- F-43m InSb containing 9.0×10²⁰ cm⁻³ of Si_Sb defects (6.25% of Sb sites), periodic impurity array (q = 0), undoped r2SCAN+rVV10 latt. params., w/o SOC: TASK on r2SCAN geometries (remark: the same calculation in HSE06 missed its lab check) calculated change in the band gap (undoped host with as many holes in jellium) 0.007 eV, rise of the absorption edge (undoped host with as many holes in jellium) 0.629 eV, optical effective mass (undoped host with as many holes in jellium) 0.390 m_e, unscreened plasma energy (undoped host with as many holes in jellium) 1.79 eV
- wurtzite AlN with Mg on 25% of the cation sites and Sn on 25% of the cation sites, stress-free, one quasi-random Al24Mg12Sn12N48 cell, uniform polarization reversal through the layered hexagonal structure: HSE06 on r2SCAN+rVV10 geometries calculated band gap (at the transition state) 1.90 eV
- beta-carborundum, Mg replacing Si, 3C polytype, charge +1, spin 3/2, about Td symmetry, nucleus: C with 3 Si at 1.86 Å and 1 Mg at 2.13 Å, with the most spin, mean of 4 alike: r2SCAN on HSE06 geometries net spin on the atom (in its Voronoi cell) 0.440 electrons
- reaction Al(C2H5)(Cp)* → Al(C2H5)* + (Cp)* on Al/Ru-terminated RuAl(110): harmonic transition-state theory on optB88-vdW//rev-vdW-DF2 (remark: the same calculation in rev-vdW-DF2 missed its lab check on barriers) log10 of the backward rate constant in s⁻¹ (300 °C, per site at unit coverages) 9.2
- amorphous In-Zn mixed oxide with a molar In-to-Zn ratio of 1:2, O atom (neighbours Zn at 2.05 Å (which has 4 O), In at 2.09 Å (4 O), In at 2.11 Å (5 O); 2.55 Å from the defect) at an O vacancy holding two H (charge 0; as two H on metals; the missing O was bonded to 2 In and 1 Zn; nearest metals Zn at 1.8 Å, In at 1.9 Å, In at 2.4 Å, In at 3.1 Å and Zn at 3.6 Å): r²SCAN (remark: not checked against measurements; a learned potential made the glass; with the core hole its sign may differ) initial-state O 1s binding-energy shift (relative to its element's mean in the defect-free film) 0.46 eV, initial-state O 1s binding-energy shift (relative to the same atom without the defect) 0.61 eV
- baddeleyite-type hafnium(IV) oxide, C–La complex (C_O–La_Hf), net charge 0, oxygen site of coordination number 4, defect symmetry C1: RPBE at r2SCAN's lattice bond length C-O (at the defect) 1.419 Å
- magnesium monoxide (MgO), Li–vacancy complex (Li_Mg–Va_O), charge +1, atom: Mg with 5 O at 1.96 to 2.07 Å, 2.3 Å from the defect: r2SCAN ΔSCF (remark: such values missed their lab check, which had only other elements; the frozen core may make Mg's shifts 10 to 20% too large) core-level Mg 2p binding-energy shift (relative to the perfect crystal) 0.72 eV, initial-state part of the Mg 2p shift (relative to the perfect crystal) 0.76 eV, final-state (screening) part of the Mg 2p shift (relative to the perfect crystal) -0.04 eV
- P adsorbed on W(100), 1.2 P atoms per nm², energetically preferred site: RPBE on rescaled rev-vdW-DF2 geometries (remark: the same calculation in rev-vdW-DF2 missed its lab check on pure metals) adsorption energy (P taken from gaseous PH3 minus 3/2 H2, negative if exothermic) -3.02 eV
- bare Nb(110) surface, ordered monolayer of the amine C12H27N (R-NH2 → RNH2*, R = dodecyl), areal density 4.34 nm⁻², 1-molecule supercell: r2SCAN+rVV10 on rev-vdW-DF2 geometries (remark: this kind of calculation missed its lab check; such changes were mostly too negative) change in work function on coating -2.81 eV
- cubic yttrium sesquioxide, Si–Si complex (Si_Y–Si_Y), charge +2, C1 symmetry, atom: the other of the defect's two Si, with 4 O as neighbours: r²SCAN single-atom (Einstein) wavenumber (stiffest axis, with all other atoms held) 626 cm-1, single-atom (Einstein) wavenumber (middle axis, with all other atoms held) 570 cm-1, single-atom (Einstein) wavenumber (softest axis, with all other atoms held) 557 cm-1
- amorphous oxide with a metal composition of In:Ga:Zn = 4:1:1, O atom (bonded to 2 In and 1 Ga; to 3 In and 1 Ga without the defect; 3.28 Å from the defect) at interstitial H (charge -1; as H on metal; nearest metals In at 1.8 Å, In at 2.1 Å, Zn at 3.0 Å, In at 3.1 Å and In at 3.4 Å): r²SCAN (remark: such values missed their lab check; a learned potential made the glass; usually not the lowest form at this charge) quadrupole coupling C_Q of ¹⁷O 3.79 MHz, field-gradient asymmetry η 0.56
- intermediate minimum on the potential energy surface for the gas-phase ligand exchange Ni(C2H5)Cl + Zn(C2H5)2 → Ni(C2H5)2 + Zn(C2H5)Cl, singlet, with both the reactant and the product bonds: PBE0-D3(BJ)//ωB97X-D3(BJ) (remark: not checked against measurements) enthalpy at 298 K relative to the separated reactants -130.4 kJ/mol
- amorphous Ga-Zn mixed oxide with a molar Ga-to-Zn ratio of 2:1, Ga atom (bonded to 4 O; 3.60 Å from the defect) at an O vacancy holding one H (charge +1; as H on metal; the missing O was bonded to 3 Ga; nearest metals Ga at 1.6 Å, Ga at 2.2 Å, Ga at 2.7 Å, Zn at 3.2 Å and Ga at 3.5 Å): HSE06 on r2SCAN geometries (remark: such values missed their lab check; a learned potential made the glass) quadrupole coupling C_Q of ⁷¹Ga 17.6 MHz
- aqueous conversion of [Ce(C2H4NO2)2(OH)(H2O)3] (dodecahedral, doublet, ligand bound by 2 amine N and 2 carboxyl O) to [Ce(C2H4NO2)2(OH)(H2O)2] (pentagonal bipyramidal, doublet, ligand bound by 2 amine N and 2 carboxyl O), balanced by liquid water; ligand, in any protonation state: glycinate: LC-ωPBE-D3(BJ)/SMD//B3LYP-D4 with no outer waters (remark: not checked against measurements) standard Gibbs energy change at 25 °C -10.6 kJ/mol
- titanium carbosilicide (Ti3SiC2) (space group P63/mmc, #194), interstitial Fe diffusion: RPBE on r2SCAN geometries magnetic moment of Fe (in the lowest state) 0.97 μB
- gas-phase oxidative-addition pathway from RhCl3 + N2H4 to Rh(NH2)2Cl3: transition-state theory with Eckart tunneling on ωB97M-V//ωB97X-D3(BJ) (remark: this method missed its lab check on rates; a ground state's spin is unsure; spin-contaminated; may be far slower at low pressure; the pair may be trapped as a complex) log10 of the rate constant in cm³ molecule⁻¹ s⁻¹ (100 °C, high-pressure limit) -16.3, log10 of the rate constant in cm³ molecule⁻¹ s⁻¹ (200 °C, high-pressure limit) -15.9, log10 of the rate constant in cm³ molecule⁻¹ s⁻¹ (300 °C, high-pressure limit) -15.6, log10 of the rate constant in cm³ molecule⁻¹ s⁻¹ (400 °C, high-pressure limit) -15.3
- gaseous Te(vinyl)Cl, name: chloro(vinyl)tellurium: G0W0@ωB97X-D3(BJ)//ωB97X-D3(BJ) binding energy of occupied level 1 (counted from the highest, with levels of like energy grouped) 8.1 eV
- hydrogen-terminated Si(001)-2×1 surface with an in-plane strain of −3.0%, neutral Ga atom on Si's site, periodic cell with a 2.22 nm² cross section: RPBE//r2SCAN+rVV10 (remark: r2SCAN+rVV10 missed its lab check) segregation energy from the ninth atomic layer to the top atomic layer (negative if favourable) -0.08 eV, segregation energy from the ninth atomic layer to the second atomic layer (negative if favourable) 0.02 eV, segregation energy from the ninth atomic layer to the third atomic layer (between the dimer rows) (negative if favourable) -0.18 eV, segregation energy from the ninth atomic layer to the third atomic layer (under a dimer row) (negative if favourable) 0.13 eV, segregation energy from the ninth atomic layer to the fourth atomic layer (between the dimer rows) (negative if favourable) -0.11 eV, segregation energy from the ninth atomic layer to the fourth atomic layer (under a dimer row) (negative if favourable) 0.16 eV
- IGZO (ZnInGaO4) (space group R3m, #160), Sb replacing Ga, ordered cell, neutral defect: r2SCAN + T-matrix (remark: not checked against measurements; the real, disordered material conducts heat much less well; rough, as an atom is too loosely held to be harmonic) lowest resonant phonon-scattering frequency (sharp or broad, from the scattering phase shifts) 0.93 THz
- the reaction Ni(CH2CHCH2)(Cp)* → Ni(cyclo[CCHCHCHCH])(CH2CHCH2)* + H* on Ni-terminated δ-Ni2Si(100) (axes b < a < c) precovered with 5.7 CH3 per nm², 1.05 nm² cell: rev-vdW-DF2 (remark: this method missed its lab check on clean surfaces' barriers; the layer rearranges into a higher form than its reference, and a lower one may exist; the barrier may be too low, as DFT didn't follow the whole path; any barrier to entering the layer is left out) energy of the transition state relative to the gas-phase reactant -0.07 eV
- zircon-type hafnium(IV) silicate, Ti–vacancy complex (Ti_Hf–Va_O), energetically preferred configuration in each charge state: HSE06 (remark: it may have changed its form; not checked against measurements) change in formation energy at +2% biaxial strain in the (001) plane (charge 0) 116 meV
- aluminium nitride (AlN), Be–H complex (Be_Al–H_i), charge -1, spin 1/2, about Cs symmetry, nucleus: N with 4 Al at 1.87 to 1.92 Å and 1 H at 2.14 Å, 2.14 Å from the atom with the most spin: HSE06 (remark: this charge is never the stable one) net p spin on the atom (in its PAW sphere) 0.036 electrons
- bare Rh(111) surface, ordered monolayer of the phosphonic acid C11H25O3P (R-PO(OH)2 → RPO3H* + ½ H2, R = undecyl): rev-vdW-DF2 (remark: this kind of calculation missed its lab check) packing density with the lowest energy per molecule (out of 3.22, 4.02 and 4.6) 4.02 molecules/nm²
- amorphous SiO2 with 4.1 OH/nm², band of the symmetric C-H stretch of CH3 bonded to O (3 modes per cell) at the reacting site after the step O-H* + Si(nPr)(OMe)3 → O-Si(OMe)3* + C3H8, lateral cell size 1.5 nm²: PBEsol (remark: such values missed their lab check in r2SCAN+rVV10; one small patch, and a learned potential made the glass; the product may have lower forms) harmonic wavenumber (intensity-weighted mean) 2938 cm-1
- Nb in place of one Co atom in the top plane of the Co/Si-terminated CoSi2(110) surface: rev-vdW-DF2 height of Nb above the clean surface's top atoms 0.31 Å, displacement of Nb from the lattice site 0.66 Å, distance from Nb to the nearest Si 2.52 Å, Bader charge of Nb 0.74 e, largest displacement of a host atom 1.00 Å
- unpassivated Ge(100) p(2×2) surface with buckled dimers, reaction Zr(NMe2)4 → Zr(NMe2)3* + NMe2* (dissociative adsorption), 1.28 nm² slab cell: r2SCAN+rVV10 (remark: this method missed its lab check on barriers; crowded by its periodic images; the saddle may be that of another motion) activation barrier (from the adsorbed state) 0.41 eV, transition-state energy (relative to the separated reactants) -2.71 eV, reverse barrier 0.04 eV
- unsaturated bond on a Ge atom bonded to three other Ge atoms, close to the interface of SiO2 on Ge(001), 0.7 Å into the Ge from interface 1, Fermi level at the VBM of Ge, against H2 molecules: HISS (remark: one site in one model; not checked against measurements) formation energy from the H-passivated site (charge +1) 1.26 eV, formation energy from the H-passivated site (charge 0) 0.93 eV, formation energy from the H-passivated site (charge -1) 1.16 eV
- amorphous Ga-Zn mixed oxide with a molar Ga-to-Zn ratio of 1:2, Zn atom (bonded to 4 O at 1.94 to 2.03 Å), defect-free quenched configuration #4: HSE06 on r2SCAN geometries (remark: such values missed their lab check; a learned potential made the glass; the sign means little, as η is near 1) quadrupole coupling C_Q of ⁶⁷Zn -16.0 MHz
- ordered Hf0.5Zr0.5O2 (space group Cmmm, #65), interstitial Mn: HSE06 (remark: a lower state may be missing; this method missed its lab check on levels) zero phonon line (electron capture at charge +3) 2.70 eV, relaxation energy (electron capture at charge +3) 1.44 eV, mean phonon energy (electron capture at charge +3) 76 meV, lower bound on the Huang Rhys factor (electron capture at charge +3) 18.9, classical barrier to nonradiative capture (electron capture at charge +3) 0.28 eV, emission peak if radiative (electron capture at charge +3) 1.27 eV
- freestanding (101)-oriented tetragonal ZrO2 (P42/nmc) thin film with a thickness of 6 cation layers, indexed on a 3.6 × 3.6 × 5.2 Å cell, with 2 H2O taken up on each face, doped with 2 N for O and 1 O vacancy per 45 Å² cell, dopants in the second cation layer: r2SCAN+rVV10 (remark: not checked against measurements; includes a lasting rearrangement of the host) mean change in the bond vectors far from the dopants 0.01 Å
- the reaction SiH3CH3* → SiH2CH3* + H* on Si-terminated PtSi(011) (axes b < a < c) precovered with 5.1 F per nm², 1.58 nm² cell: rev-vdW-DF2 (remark: this method missed its lab check on clean surfaces' barriers; it may split as it lands) activation barrier from the adsorbed reactant 0.37 eV
- amorphous oxide with a metal composition of In:Ga:Zn = 3:2:1, In atom (bonded to 6 O; 3.12 Å from the defect) at interstitial H (charge +1; as a hydroxyl; nearest metals In at 2.4 Å, In at 2.6 Å, Ga at 3.0 Å, In at 3.1 Å and In at 3.3 Å): r²SCAN (remark: not checked against measurements; a learned potential made the glass; without the cell's charged background, about 0.2 eV higher per unit of positive charge; with the core hole its sign may differ) initial-state In 1s binding-energy shift (relative to its element's mean in the defect-free film) -0.26 eV, initial-state In 1s binding-energy shift (relative to the same atom without the defect) 0.07 eV